First-principles data

Calculations on Zn$_{2}$GaAl$_{2}$ (#164) with LDA yield a mean density of states in a window of roughly ±0.2 eV centred on E$_{F}$ of 0.362 states/eV per atom.
Calculations on CaCdCu (P4/nmm) with HSE06 yield a mean density of states in a window of roughly ±0.2 eV centred on E$_{F}$ of 0.519 states/eV per atom.
Calculations on Ca2ZnAl (Cmcm) with HSE06 yield a mean density of states in a window of roughly ±0.2 eV centred on E$_{F}$ of 0.504 states/eV per atom.
Calculations on ordered AgZn$_{0.5}$Cd$_{0.5}$ (#119) (in the Ag$_{2}$ZnIn lattice) with LDA yield a mean density of states in a window of roughly ±0.2 eV centred on E$_{F}$ of 0.290 states/eV per atom and an average electron speed at the Fermi level of 12.78 10⁵ m/s.